Calculated properties

r²SCAN+rVV10 predicts that InI3O9 [R-3, No. 148] has an O 2p orbital occupancy per atom of 4.9 and a centroid of the occupied O 2p PDOS (E_VBM = 0) of -2.07 eV. DFT (r2SCAN) gives Ag6GdO8Cl [Fm-3m, No. 225] a Cl 3p orbital occupancy per atom of 5.7, a DOS-weighted average of E − E_F over occupied Cl 3p states of -1.74 eV, an O 2p orbital occupancy per atom of 4.9 and a DOS-weighted average of E − E_F over occupied O 2p states of -3.91 eV. DFT (r2SCAN) predicts that ScAg2TlF6 [R-3, No. 148] has a Sc 3d orbital occupancy per atom of 1.0, a centroid of the occupied Sc 3d PDOS (E_VBM = 0) of -4.01 eV, a F 2p orbital occupancy per atom of 5.6 and a centroid of the occupied F 2p PDOS (E_VBM = 0) of -3.39 eV. r²SCAN+rVV10 gives SnZn2CuSe4 [I-42m, No. 121] a Sn 5p orbital occupancy per atom of 1.9, a Se 4p orbital occupancy per atom of 4.9 and a DOS-weighted average of E − E_F over occupied Se 4p states of -4.05 eV. DFT (r2SCAN) predicts that ZnCuTi [P-6m2, No. 187] has a Ti 3d orbital occupancy per atom of 3.2, a DOS-weighted average of E − E_F over occupied Ti 3d states of -1.66 eV, a Cu 3d orbital occupancy per atom of 9.7, a DOS-weighted average of E − E_F over occupied Cu 3d states of -3.48 eV, a Zn 3d orbital occupancy per atom of 9.9 and a DOS-weighted average of E − E_F over occupied Zn 3d states of -7.64 eV. DFT (r2SCAN) predicts that Al11MgLaO19 [P6_3mc, No. 186] has an O 2p orbital occupancy per atom of 5.2 and a centroid of the occupied O 2p PDOS (E_VBM = 0) of -2.48 eV. DFT (r2SCAN) gives Ni9VTi2 [P4/mmm, No. 123] a Ti 3d orbital occupancy per atom of 3.0, a DOS-weighted average of E − E_F over occupied Ti 3d states of -3.27 eV, a V 3d orbital occupancy per atom of 3.9, a DOS-weighted average of E − E_F over occupied V 3d states of -2.71 eV, a Ni 3d orbital occupancy per atom of 8.8 and a DOS-weighted average of E − E_F over occupied Ni 3d states of -2.58 eV. r²SCAN+rVV10 predicts that Ta2Tl4S11 [P-1, No. 2] has a Tl 6s orbital occupancy per atom of 1.9, a centroid of the occupied Tl 6s PDOS (E_VBM = 0) of -4.17 eV, a Tl 6p orbital occupancy per atom of 0.9, a Ta 5d orbital occupancy per atom of 3.7, a S 3p orbital occupancy per atom of 4.4 and a centroid of the occupied S 3p PDOS (E_VBM = 0) of -3.04 eV. r²SCAN+rVV10 predicts that Pd5CoSe12 [C2/m, No. 12] has a Co 3d orbital occupancy per atom of 7.7, a DOS-weighted average of E − E_F over occupied Co 3d states of -1.69 eV, a Pd 4d orbital occupancy per atom of 8.7, a DOS-weighted average of E − E_F over occupied Pd 4d states of -4.09 eV, a Se 4p orbital occupancy per atom of 4.3 and a DOS-weighted average of E − E_F over occupied Se 4p states of -3.38 eV. DFT (r2SCAN) predicts that GaRhTi6 [Amm2, No. 38] has a Ti 3d orbital occupancy per atom of 2.9, a DOS-weighted average of E − E_F over occupied Ti 3d states of -1.40 eV, a Rh 4d orbital occupancy per atom of 8.3, a DOS-weighted average of E − E_F over occupied Rh 4d states of -3.11 eV, a Ga 4s orbital occupancy per atom of 1.2 and a DOS-weighted average of E − E_F over occupied Ga 4s states of -6.94 eV. DFT (r2SCAN) gives SrBi6O20P4 [P-1, No. 2] an O 2p orbital occupancy per atom of 5.0 and a centroid of the occupied O 2p PDOS (E_VBM = 0) of -2.62 eV. DFT (r2SCAN) gives Pt6Fe2B [Fm-3m, No. 225] a Fe 3d orbital occupancy per atom of 6.3, a DOS-weighted average of E − E_F over occupied Fe 3d states of -4.16 eV, a Pt 5d orbital occupancy per atom of 9.0, a DOS-weighted average of E − E_F over occupied Pt 5d states of -3.82 eV, a B 2p orbital occupancy per atom of 2.6 and a DOS-weighted average of E − E_F over occupied B 2p states of -6.37 eV. DFT (r2SCAN) gives In8IrSc2 [P4/mmm, No. 123] an In 5p orbital occupancy per atom of 2.1 and a DOS-weighted average of E − E_F over occupied In 5p states of -3.65 eV. DFT (r2SCAN) gives Cr2Rb3CsO8 [P-3m1, No. 164] an O 2p orbital occupancy per atom of 4.8 and a centroid of the occupied O 2p PDOS (E_VBM = 0) of -1.60 eV. DFT (r2SCAN) gives SnIr2Si2 [I4/mmm, No. 139] a Si 3p orbital occupancy per atom of 2.6 and a DOS-weighted average of E − E_F over occupied Si 3p states of -5.86 eV. DFT (r2SCAN) predicts that GaCo2Y2 [Immm, No. 71] has a Ga 4p orbital occupancy per atom of 2.7 and a DOS-weighted average of E − E_F over occupied Ga 4p states of -2.52 eV. DFT (r2SCAN) predicts that MgZr4In [Cmmm] has a Zr 4d orbital occupancy per atom of 3.1, a DOS-weighted average of E − E_F over occupied Zr 4d states of -1.39 eV, an In 5s orbital occupancy per atom of 1.3, a DOS-weighted average of E − E_F over occupied In 5s states of -5.94 eV, an In 5p orbital occupancy per atom of 2.9 and a DOS-weighted average of E − E_F over occupied In 5p states of -2.14 eV. DFT (r2SCAN) predicts that Pd3Ti [P6_3/mmc, No. 194] has a Ti 3d orbital occupancy per atom of 2.7, a DOS-weighted average of E − E_F over occupied Ti 3d states of -2.68 eV, a Pd 4d orbital occupancy per atom of 9.3 and a DOS-weighted average of E − E_F over occupied Pd 4d states of -3.52 eV. DFT (r2SCAN) gives Sc3ZrNi2 [Pmc21] a Sc 3d orbital occupancy per atom of 1.9, a DOS-weighted average of E − E_F over occupied Sc 3d states of -1.52 eV, a Zr 4d orbital occupancy per atom of 3.2, a DOS-weighted average of E − E_F over occupied Zr 4d states of -1.75 eV, a Ni 3d orbital occupancy per atom of 8.8 and a DOS-weighted average of E − E_F over occupied Ni 3d states of -2.22 eV. r²SCAN+U predicts that CeCaLiCl6 [P-31c, No. 163] has a Ce 5d orbital occupancy per atom of 1.5, a Ce 4f orbital occupancy per atom of 1.2, a centroid of the occupied Ce 4f PDOS (E_VBM = 0) of -0.18 eV, a Cl 3p orbital occupancy per atom of 5.6 and a centroid of the occupied Cl 3p PDOS (E_VBM = 0) of -3.00 eV. r²SCAN+rVV10 gives Np2Rb3S7 [Cmmm, No. 65] a Rb 4p orbital occupancy per atom of 6.0, a DOS-weighted average of E − E_F over occupied Rb 4p states of -10.53 eV, a Np 6d orbital occupancy per atom of 2.8, a Np 5f orbital occupancy per atom of 3.9, a DOS-weighted average of E − E_F over occupied Np 5f states of -1.55 eV and a S 3p orbital occupancy per atom of 4.5. DFT (r2SCAN) gives Cr5TiP3 [P2_1/m, No. 11] a Ti 3d orbital occupancy per atom of 2.9, a DOS-weighted average of E − E_F over occupied Ti 3d states of -2.12 eV, a Cr 3d orbital occupancy per atom of 5.2, a DOS-weighted average of E − E_F over occupied Cr 3d states of -2.35 eV, a P 3p orbital occupancy per atom of 3.7 and a DOS-weighted average of E − E_F over occupied P 3p states of -5.04 eV. r²SCAN+rVV10 predicts that BiSnAu2Ba [I-4m2, No. 119] has a Sn 5p orbital occupancy per atom of 2.9, a DOS-weighted average of E − E_F over occupied Sn 5p states of -2.90 eV, a Bi 6s orbital occupancy per atom of 1.9, a DOS-weighted average of E − E_F over occupied Bi 6s states of -10.98 eV, a Bi 6p orbital occupancy per atom of 3.5 and a DOS-weighted average of E − E_F over occupied Bi 6p states of -3.17 eV. DFT (r2SCAN) predicts that TaNb2Ru [F-43m] has a Ta 5d orbital occupancy per atom of 3.8, a DOS-weighted average of E − E_F over occupied Ta 5d states of -2.31 eV, a Nb 4d orbital occupancy per atom of 4.3, a DOS-weighted average of E − E_F over occupied Nb 4d states of -2.11 eV, a Ru 4d orbital occupancy per atom of 7.2 and a DOS-weighted average of E − E_F over occupied Ru 4d states of -2.92 eV.